Simulation summary

Task: estimate the DFT-r2SCAN result for tetragonal Y5Mg4Ru in P4/mmm.
Answer: hydrostatic bulk modulus 48.5 GPa

Q: What does DFT-r2SCAN give for orthorhombic La4Cu3Au in Pmm2?
A: The hydrostatic bulk modulus is 53.6 GPa.

Task: estimate the DFT-r2SCAN result for trigonal CaSn(SO4)2 in P-3m1.
Answer: hydrostatic bulk modulus 65.3 GPa

Q: What does DFT-r2SCAN give for rhombohedral AgTaO3 in R3c?
A: The hydrostatic bulk modulus is 185 GPa.